Calculated properties

A surface Zr atom (bonded to 6 O, and to O of the adsorbate; 1.3 Å below the adsorbate-free surface's top heavy atom) beside intact adsorbed CO2 on bare (-111) surface of monoclinic ZrO<sub>2</sub> (adsorbed at an areal density of 0.75/nm²) was studied in r²SCAN ΔSCF on r²SCAN+rVV10 geometries (remark: its lab check passed, but had no case like this; its calibration, in a metal, may not carry over; less sure for a transition metal in a compound), where its core-level Zr 3d5/2 binding energy (from the vacuum level of the adsorbate-free surface, calibrated to one measured line) equals 186.81 eV.